Mg₂RuIn (P6₃/mmc), Pb_In defect, 1 of 8 replaced
functional: r²SCAN
density of electronic states g(E) within roughly 0.4 eV on either side of the Fermi level: 0.527 states/eV per atom

TiV₄W (F-43m)
functional: mBEEF
density of electronic states g(E) within roughly 0.4 eV on either side of the Fermi level: 1.357 states/eV per atom

cubic BaMoO₃, Ce_Ba defect, x_Ce = 25%
functional: WC
remark: doubtful: the run may have ended in a false, metastable or unconverged electronic or spin state
density of electronic states g(E) within roughly 0.4 eV on either side of the Fermi level: 1.012 states/eV per atom
total spin moment per cell: 0.000 μB
largest local magnetic moment (spin contribution): 0.000 μB

ScCoCuIn (F-43m)
functional: r²SCAN
density of electronic states g(E) within roughly 0.4 eV on either side of the Fermi level: 0.380 states/eV per atom
degree of spin polarisation around E_F: 6.01 %
largest local magnetic moment (spin contribution): 1.724 μB

HfNb11 (C2/m), neutral Hf-on-Nb antisite (site 2 of 5), 36-atom cell
functional: HSE03
density of electronic states g(E) within roughly 0.4 eV on either side of the Fermi level: 1.219 states/eV per atom

TiNi₃Si₈ (R-3m), Pd_Ni defect (site 2 of 2), 1 of 12 replaced
functional: PBEsol
density of electronic states g(E) within roughly 0.4 eV on either side of the Fermi level: 0.401 states/eV per atom

Au₁₂Ag₃Al (P4/mmm)
functional: r2SCAN+D3(BJ)
density of electronic states g(E) within roughly 0.4 eV on either side of the Fermi level: 0.283 states/eV per atom

V₃Ni₂ (Fmmm)
functional: PBEsol
density of electronic states g(E) within roughly 0.4 eV on either side of the Fermi level: 0.948 states/eV per atom